DFT results

Compound & Space group & System & Theory & Result \\
\hline
Cs2CaZn2S4 & C2/m & on the lattice of Cs2CaCd2S4 & evGW0@PBEsol & calculated electronic band gap 3.80 eV \\
SbAs3Se2Te4 & Pm & - & BEEF-vdW & V/N 30.1 Å3/atom \\
SrRh2SiGe & Fmm2 & I4mm order & MACE-MPA-0 (machine-learned potential) & V/N 19.0 Å3/atom \\
2H-AlP & - & -1.5% biaxial strain in the (0001) plane & PBEsol & direction-averaged hole mass mh (harmonic mean) 0.433 m_0; E_strain 5.525 meV/atom; mean in-plane stress (negative in compression) -2.936 GPa \\
Ni3CuAl4 & Pmmm & - & PBEsol & V/N 12.0 Å3/atom \\
CuVF6 & R-3 & - & PET-MAD-S 1.6+D3(BJ) (machine-learned potential) & lowest Γ-point phonon frequency excluding acoustic modes (imaginary reported as negative) 116.6 cm⁻¹ \\
C12H10Cl2HgN2O4 & P-1 & - & HSE06+D3(BJ) & me* 6.05 m_0 \\
Ru6Al5Si & Cmmm & - & r2SCAN & V/N 13.1 Å3/atom \\